First-principles data

Crystal & Space group & Case & Method & Remark & net magnetic moment μ [μ_B/atom] \\
\hline
MnC2O6 & P21/c & - & r²SCAN+rVV10 & - & 0.33 \\
rutile-type chromium dioxide(100) & - & 8.8 Å film & LDA & - & 0.67 \\
chromium sulfide bromide (CrSBr) & Pmmn, No. 59 & sheet, 2 layers & rev-vdW-DF2 & - & 1.00 \\
Fe1 Ni3 & - & (111) film, about 8 Å thick, with Pt for the outermost Ni & revPBE & - & 1.09 \\
rutile MoO2 & P42/mnm & (100) surface, 9.3 Å film & LDA & - & 0.06 \\
Co1 Fe2 Mn1(110) & P4mm, No. 99 & 7.9 Å film & r2SCAN & - & 2.60 \\
O4 Ti1 V1(010) & Cmmm, No. 65 & 6.5 Å film & LDA & - & 0.17 \\
Hf1 O8 Ti1 V2 & C222, No. 21 & - & TPSS & - & 0.17 \\
Mn2 Si1 V1(110) & Fm-3m, No. 225 & 4.0 Å film & PBE & doubtful & 0.68 \\
Cr1 Se2 V1(10-10) & P-3m1, No. 164 & 12.6 Å film & PBEsol & not the ground state; doubtful & 0.94 \\
Ge1 Mn8 Ru4 Si3 & P-43m, No. 215 & - & PBEsol & doubtful & 0.50 \\
Ce1 Ge2 Ni2(100) & I4/mmm, No. 139 & 4.1 Å film & PBEsol & - & 0.14 \\
cobalt (Co) & - & (111) film, about 8 Å thick, with Fe for the outermost Co & PW91 & - & 2.01 \\
Ni1 Pd1(10-10) & R-3m, No. 166 & 6.1 Å film & r2SCAN & - & 0.57 \\
Au2 Mn1(001) & I4/mmm, No. 139 & 4.3 Å film & PBE & - & 1.49 \\
2H-BaMnO3 & P63/mmc & - & PBEsol & - & 0.60 \\
Ni1 Pd2 Pt2 & Cm, No. 8 & - & LDA & - & 0.30 \\
S4 Ti1 V1 & P2/m, No. 10 & - & PBE+D3(BJ) & doubtful & 0.06 \\
FeCo2NiB2 & Fmm2 & (110) surface, 7.2 Å film & optB86b-vdW & - & 0.73 \\
B27 iron monoboride(001) & - & 7.9 Å film & PBEsol & - & 0.82 \\
manganese selenide (MnSe) & - & (001) film, about 10 Å thick & PBEsol & - & 2.04 \\
trirutile iron tellurate(001) & - & 9.0 Å film & PBE & not the ground state & 0.89 \\
gadolinium antimonide (GdSb) & - & (001) film, about 9 Å thick, with Lu for the outermost Gd & LDA & - & 1.17 \\
NaLiCr2F8 & Immm & - & PBEsol & - & 0.50 \\
Cd1 Cr4 Mg1 Se8 & F-43m, No. 216 & - & B3LYP & - & 0.86 \\
Mn1 Zn1(110) & Pm-3m, No. 221 & 8.3 Å film & PBEsol & - & 1.59 \\
Fe1 Ni1(10-10) & R-3m, No. 166 & 4.4 Å film & PBE & - & 1.80 \\
Ni6CuAu5 & Pmm2 & - & PBE & doubtful & 0.20 \\
CoAl & R-3m & (11-20) surface, 4.1 Å film & PBE & - & 0.53 \\
rhombohedral CrCl3 & R-3 & sheet, 2 layers & rev-vdW-DF2 & - & 0.75 \\
O4 Ta1 Ti1 & Cmmm, No. 65 & - & PBE & - & 0.10 \\
Heusler Ni2MnSn & Fm-3m & (110) surface, 8.6 Å film & PBE & - & 1.10 \\